Computed values

r²SCAN predicts that Ta₄SiSe₈ (space group F-43m, no. 216) has a formation energy of -0.75 eV/atom.
r²SCAN gives a neutral H interstitial in Cd6SSe5 (space group Cmmm) (24-atom cell) a density of states within about 0.4 eV of the Fermi level of 0.066 states/eV per atom.
GGA-PBEsol predicts that the (110) surface plane of Ba₂Ta₂O₇ (space group C2/m, no. 12) (thickness t = 18.6 Å) has a surface energy of 0.45 J/m2.
MS1 gives a neutral Te vacancy (next to 4 Ga and 2 In) in In2GaTe2Se (space group I4mm) (30-atom cell) a density of states within about 0.4 eV of the Fermi level of 0.315 states/eV per atom.
DFT-LDA gives MgHgZnTe₃ (space group Cm, no. 8) a hole mass (harmonic mean over directions) of 0.154 m_e.
r²SCAN+D3(BJ) predicts that an antimony atom occupying a selenium lattice site in K₂Sc₂Bi₂Se (space group I4/mmm, no. 139) (1 out of 5) has a density of states within about 0.4 eV of the Fermi level of 0.252 states/eV per atom.
r²SCAN predicts that the (010) surface plane of Sr₃Cd₂P₄ (space group C2/m, no. 12) (thickness t = 4.3 Å) has a surface energy of 0.80 J/m2.
HSE gives Ni substituting for Ru (next to 3 La and 6 Mg) in MgLaRu (space group P31m) (1 in 9) a density of states within about 0.4 eV of the Fermi level of 0.427 states/eV per atom.
GGA-PBEsol predicts that the (010) surface of ScIn2N3 (space group Immm) (11.6 Å film) has a computed smallest direct gap of 0.691 eV.
GGA-PBEsol predicts that Tl₆Cd₂BiSb (space group Pm, no. 6) (remark: doubtful: the cell and its end members may not have kept one structure) has an energy of mixing from Tl3CdBi and Tl3CdSb in the P21/m structure of 1.283 meV/atom.
revPBE0 predicts that In₂Ga₄P₅As (space group P3m1, no. 156) has a computed widest gap near the Fermi level of 2.335 eV and a computed gap between filled and empty levels of 2.335 eV.
vdW-DF3-opt2 gives the (001) surface plane of Ca₄PtAu (space group C2/c, no. 15) (thickness t = 10.9 Å) (remark: doubtful: it includes the strain energy of another functional's geometry) a surface energy of 0.77 J/m2.